Crystal & Space group & Case & Functional & Result \\
\hline
orthorhombic GaIn$_{2}$NAs$_{2}$ & Imm2, #44 & (100) face, 7.8 Å film & DFT-r2SCAN & theoretical band gap 0.99 eV \\
monoclinic Mn$_{2}$P$_{2}$As$_{3}$BrCl$_{2}$ & Cm, #8 & - & rev-vdW-DF2 & volume 21.6 Å³ per atom \\